Simulation summary

Crystal; Symmetry; Theory; ΔHf [eV atom⁻¹]
Co₂CuAg₃Al₄; Amm2, no. 38; DFT-PBEsol; 0.17
Ta4GaTe2Se2S4; Imm2; DFT-PBEsol; -0.83